- SrHfSe3 (P-1): DFT-PBEsol formation enthalpy -1.5 eV atom⁻¹
- orthorhombic Zn₃Se₂Te (C222): DFT-r2SCAN (remark: without LO-TO splitting) highest optical phonon frequency at Γ 218 1/cm
- orthorhombic Ba₂Pd₂SiGe₅ (Amm2), +1.2% shear strain between [010] and [100]: DFT-r2SCAN lowest zone-center optical phonon frequency (negative if imaginary) 80.36 1/cm
- cubic RhCuAl₂ (Fm3̄m): vdW-DF3-opt2 formation enthalpy -0.6 eV atom⁻¹
- orthorhombic GeSi₅ (Cmc2₁): PET-OMAD-S (machine-learned potential) bulk modulus B 75 GPa
- monoclinic Ga₃AlN₃As (Pm), +1.2% biaxial strain in the (001) plane: DFT-PBEsol (remark: without LO-TO splitting) highest optical phonon frequency at Γ 600 1/cm
- rhombohedral SrGeBr (R3̄m): PET-MAD-S 1.6 (machine-learned potential) bulk modulus B 19 GPa
- triclinic Cu₂Al₂S₂TeSe (P1): DFT-PBEsol (remark: without LO-TO splitting) highest optical phonon frequency at Γ 416 1/cm